Calculated properties

| Compound | Case | Functional | Remark | Computed electronic gap of the cell at k = 0 before the gas molecule enters [eV] | Computed Γ-point band gap of the supercell in the pre-reaction complex [eV] | Computed Eg (Γ point, TS) [eV] | Computed zone-centre energy gap of the cell at the product geometry [eV] |
|---|---|---|---|---|---|---|---|
| hydrogenated amorphous silicon carbonitride (SiCN:H) with 39% H (modelled as Si36N22C28H54) | reaction Si-H + H2S → Si-SH + H2 of one molecule with one Si-H bond, at one 1.5 Å bond picked for a low transition state, with the attacked Si bonded to 2 H, 1 N and 1 C, and the leaving H to 1 Si | r2SCAN+rVV10 | the glass is a bond-switching model | 3.94 | 3.95 | 3.42 | 3.92 |